We ran r²SCAN-D4//ωB97X-D3(BJ) on the gas-phase dissociative ionization e⁻ + PMe2(OiPr) → PMe(OiPr)⁺ + CH3 + 2 e⁻ (remark: not checked against measurements) and found that its thermochemical threshold energy at 0 K is 9.72 eV.

When an ordered monolayer of the carboxylic acid C12H24O3 (R-COOH → RCOO* + ½ H2, R = 11-hydroxyundecyl) on clean tantalum (110) surface (packing density 5.21 molecules/nm², 2 per supercell) is calculated with optB88-vdW on rev-vdW-DF2 geometries (remark: not checked against measurements; a carboxylate has bent over, and binds through its carbon too), the reaction energy per molecule (from the uncoated surface and the gas, negative if favourable) is -4.49 eV.

When a nearest-neighbor Sc$_{\mathrm{Al}}$–V$_{\mathrm{N}}$ pair in wurtzite aluminum nitride (P6$_3$mc, hexagonal) (charge +3, atom: N with 3 Al at 1.88 to 1.89 Å and 1 Sc at 2.00 Å, 2.0 Å from the defect) is calculated with r²SCAN ΔSCF (remark: such values missed their lab check), the core-level N 1s binding-energy shift (relative to the perfect crystal) is 1.03 eV, the initial-state part of the N 1s shift (relative to the perfect crystal) is 1.25 eV and the final-state (screening) part of the N 1s shift (relative to the perfect crystal) is -0.22 eV.

When the gas-phase abstraction Ga(CH3)3 + O → Ga(CH2)(CH3)2 + OH is calculated with ωB97X-D3(BJ), the activation entropy at 298 K and 1 bar (from separated reactants, triplet path) is -107.4 J/(mol K) and the zero-point contribution to the activation enthalpy (from separated reactants, triplet path) is -15.5 kJ/mol.